Formula; Case; Method; Remark; Closest bonding distance of adsorbate Br to surface Ta [angstrom]
Br2 adsorbed on bare cubic TaN(100), distorted; coverage 0.65 per nm², reacted: split into 2 × Br (on Ta), 1 Br-Br bond opened; vdW-DF2; "the thin slab distorts; the surface is metastable, as it has a lower form"; 2.60